Simulation summary

According to r²SCAN+rVV10, PdSnSe<sub>3</sub> (C2/m) has a shear modulus of 13 GPa and a Young's modulus of 33 GPa. At the r²SCAN+rVV10 level, AuBiSb (C2) shows a shear modulus of 16 GPa and a Young's modulus of 45 GPa. At the DFT (r2SCAN) level, Bi15Sc16WO48 (R3) shows a shear modulus of 45 GPa and a Young's modulus of 118 GPa. According to DFT (r2SCAN), Cu<sub>8</sub>Ga<sub>7</sub>RhO<sub>16</sub> (P1) has a shear modulus of 33 GPa and a Young's modulus of 87 GPa. At the DFT (r2SCAN) level, BaZn<sub>11</sub> (I4<sub>1</sub>/amd) shows a shear modulus of 58 GPa and a Young's modulus of 139 GPa. According to DFT (r2SCAN), Mn2CoB2 (P4/mbm) has a shear modulus of 160 GPa and a Young's modulus of 386 GPa. According to DFT (r2SCAN), Ca<sub>47</sub>NiSn<sub>16</sub>O<sub>16</sub> (Fmm2) has a shear modulus of 46 GPa and a Young's modulus of 110 GPa. At the r²SCAN+rVV10 level, Mg<sub>2</sub>TeSe (I-42d) shows a shear modulus of 15 GPa and a Young's modulus of 41 GPa. At the DFT (r2SCAN) level, HfTaRe<sub>2</sub> (Fm-3m) shows a shear modulus of 119 GPa and a Young's modulus of 310 GPa. According to DFT (r2SCAN), KBi<sub>5</sub>Nb<sub>4</sub>O<sub>18</sub> (Cm) has a shear modulus of 50 GPa and a Young's modulus of 117 GPa. According to DFT (r2SCAN), Zr<sub>5</sub>MoN<sub>6</sub> (C2/m) has a shear modulus of 143 GPa and a Young's modulus of 366 GPa. At the r²SCAN+rVV10 level, antifluorite Rb<sub>2</sub>Se shows a shear modulus of 7 GPa and a Young's modulus of 17 GPa.